{"compound": "tetragonal Cs2MgI4", "space_group": "I4/mmm, tetragonal", "system": "(100) facet, 5.8 Å thick film", "method": "DFT-HSE06", "EA [eV]": 1.96}